Computed values

In the lab, LiNbO3 (ilmenite, R3c) shows a density of 4.628 g/cm³ (single crystal). r2SCAN predicts that ilmenite-type LiNbO3 (R-3) has a crystallographic density Dx of 4.41 g/cm^3 and a cohesion energy of 6.07 eV atom⁻¹.
r2SCAN predicts that Ce2 Ni12 P7 (P-6, #174) (remark: the magnetic order is undecided) has a maximum on-site magnetic moment of 0.31 Bohr magnetons, a volume magnetization μ0M of 0.04 T and a magnitude of the spin polarization at the Fermi level of 9 %.